Si<sub>0.38</sub>Al<sub>0.37</sub>Zr<sub>0.25</sub>O<sub>0.73</sub>N<sub>0.73</sub> glass
functional: r2SCAN with HSE06's shift
remark: a learned potential made the glass
calculated Tauc band gap: 3.70 eV
real part of the refractive index at 633 nm: 2.042

amorphous Si54La40B6 oxynitride with 35% N
functional: r2SCAN
remark: a learned potential made the glass
ε(0): 15.9

amorphous Si70N30 at 2.320 g/cm³
functional: r2SCAN
remark: a learned potential made the glass
ε(0): 13.2

ZnO–Ga<sub>2</sub>O<sub>3</sub> glass (75 mol% ZnO, 25 mol% Ga<sub>2</sub>O<sub>3</sub>)
functional: r2SCAN+rVV10
remark: a learned potential made the glass
mass density ρ<sub>m</sub>: 5.311 g/cc
elastic modulus: 94.6 GPa
mean cation coordination number: 4.29
mean nearest-neighbour bond distance: 1.941 angstrom
formation energy per atom: -1.75 eV atom⁻¹

amorphous Zn58Ga42 oxide
functional: r2SCAN with HSE06's shift
remark: a learned potential made the glass
real part of the refractive index at 633 nm: 1.960

SiO<sub>2</sub>–B<sub>2</sub>O<sub>3</sub> glass (82.4 mol% SiO<sub>2</sub>, 17.6 mol% B<sub>2</sub>O<sub>3</sub>)
functional: r2SCAN
remark: a learned potential made the glass
ε(0): 3.66

Si<sub>0.51</sub>Y<sub>0.3</sub>Al<sub>0.19</sub>O<sub>0.88</sub>N<sub>0.59</sub> glass
functional: r2SCAN
remark: a learned potential made the glass
ε(0): 11.6

SiO<sub>2</sub>–In<sub>2</sub>O<sub>3</sub>–ZnO–WO<sub>3</sub> glass (34.3 mol% SiO<sub>2</sub>, 14.3 mol% In<sub>2</sub>O<sub>3</sub>, 28.6 mol% ZnO, 22.9 mol% WO<sub>3</sub>)
functional: r2SCAN
remark: a learned potential made the glass
ε(0): 10.6